Computed values

At the r2SCAN meta-GGA level, a (101)-oriented surface of Mg1 Rh4 (space group I4/m) (outermost layer a half-occupied layer of Mg, subsurface Rh) shows an outer atoms move out from slab middle (Mg) of 0.01 Å. At the r2SCAN+U level, a (2-1-12)-oriented surface of As1 Mo1 O6 Sr1 (space group P312) (outermost layer O, subsurface O, O and SrMoAs) shows an outer atoms move out from slab middle (O) of -0.03 Å. At the r2SCAN+rVV10 level, a (10-1)-oriented surface of S2 Se1 Sr6 Te3 (space group C2/m) (outermost layer S2 Se1 Sr6 Te3, subsurface S2 Se1 Sr6 Te3) shows an outer atoms move out from slab middle (Sr) of -0.07 Å, an outer atoms move out from slab middle (Te) of 0.18 Å, an outer atoms move out from slab middle (Se) of -0.02 Å and an outer atoms move out from slab middle (S) of -0.12 Å. According to r2SCAN meta-GGA, the (101) surface of BaZn2P2 (space group I4/mmm) (ending in half a plane of Ba over Zn) has an outer atoms move out from slab middle (Ba) of -0.37 Å. According to r2SCAN meta-GGA, a (010)-oriented surface of Cu1 O3 Se1 (space group P-1) (outermost layer O, subsurface O and Cu) has an outer atoms move out from slab middle (O) of -0.03 Å. According to r2SCAN meta-GGA, a (111)-oriented surface of CrB-type NiB (outermost layer B, subsurface Ni) has an outer atoms move out from slab middle (B) of -0.07 Å. According to r2SCAN+rVV10, a (001)-oriented surface of Mg1 Mn1 Se2 (space group P-4m2) (outermost layer a half-occupied layer of Mn, subsurface Se) has an outer atoms move out from slab middle (Mn) of -1.16 Å. According to r2SCAN+rVV10, a (0001)-oriented surface of Te8 Ti3 V1 (space group R-3m) (outermost layer 4 Te, subsurface Ti3V) has an outer atoms move out from slab middle (Te) of 0.00 Å. At the r2SCAN meta-GGA level, a (10-1)-oriented surface of ordered Zr0.5Ti0.5O2 (space group P2/c) (outermost layer O, subsurface ZrTiO2) shows an outer atoms move out from slab middle (O) of 0.18 Å. According to r2SCAN meta-GGA, the (010) surface of La2SiO5 (space group P21/c) (ending in O over La) has an outer atoms move out from slab middle (O) of -0.11 Å. According to r2SCAN meta-GGA, a (20-1)-oriented surface of C3 Hf2 Ta2 (space group C2/m) (outermost layer Hf, subsurface C) has an outer atoms move out from slab middle (Hf) of -0.18 Å. At the r2SCAN meta-GGA level, the (011) surface of Ru6ZnSi5 (space group Immm) (ending in half a plane of Zn over Ru) shows an outer atoms move out from slab middle (Zn) of 0.08 Å. According to r2SCAN meta-GGA, a (100)-oriented surface of Al2 Ca3 O8 Ti1 (space group P2_1) (outermost layer a half-occupied layer of O, subsurface 2 O) has an outer atoms move out from slab middle (O) of -0.35 Å. According to r2SCAN meta-GGA, a (10-11)-oriented surface of N2 Sr1 Zn2 (space group P-3m1) (outermost layer Zn, subsurface N) has an outer atoms move out from slab middle (Zn) of -0.36 Å. At the r2SCAN meta-GGA level, a (010)-oriented surface of simmonsite (Na2LiAlF6) (outermost layer F, subsurface F) shows an outer atoms move out from slab middle (F) of -0.12 Å. At the r2SCAN meta-GGA level, the (100) surface of Sr2ZnO3 (space group Pnma) (ending in O over Sr) shows an outer atoms move out from slab middle (O) of -0.40 Å. According to r2SCAN meta-GGA, a (103)-oriented surface of Ru1 Sc1 Sn1 (space group I4/mmm) (outermost layer a half-occupied layer of Ru, subsurface Sc) has an outer atoms move out from slab middle (Ru) of -0.37 Å. At the r2SCAN meta-GGA level, a (110)-oriented surface of In5 Th3 (space group Cmcm) (outermost layer In, subsurface Th) shows an outer atoms move out from slab middle (In) of -0.35 Å. According to r2SCAN meta-GGA, a (10-11)-oriented surface of Ca1 O3 V1 (space group R-3c) (outermost layer a half-occupied layer of CaO, subsurface O) has an outer atoms move out from slab middle (Ca) of -0.02 Å and an outer atoms move out from slab middle (O) of -0.38 Å. According to r2SCAN+rVV10, a (11-26)-oriented surface of Bi1 Si1 Te3 (space group P-31m) (outermost layer Te (out of Bi1 Si1 Te3), subsurface Si0.5Te1.5 (out of Bi1 Si1 Te3), BiSi0.5Te1.5 (out of Bi1 Si1 Te3), BiSiTe2 (out of Bi1 Si1 Te3) and Bi1 Si1 Te3) has an outer atoms move out from slab middle (Te) of -0.10 Å. At the r2SCAN meta-GGA level, a (0001)-oriented surface of Hf1 N2 Sc1 (space group R-3m) (outermost layer a half-occupied layer of Sc, subsurface N) shows an outer atoms move out from slab middle (Sc) of -0.20 Å. At the r2SCAN+rVV10 level, a (110)-oriented surface of Rb2 S3 (space group Cmc2_1) (outermost layer Rb, subsurface S and S) shows an outer atoms move out from slab middle (Rb) of -0.19 Å. At the r2SCAN meta-GGA level, a (001)-oriented surface of ordered Rb0.5Li0.5F (space group C2/c) (outermost layer Rb, subsurface F) shows an outer atoms move out from slab middle (Rb) of -0.11 Å. According to r2SCAN meta-GGA, a (11-20)-oriented surface of KNO3-III (outermost layer O, subsurface KNO) has an outer atoms move out from slab middle (O) of -0.34 Å.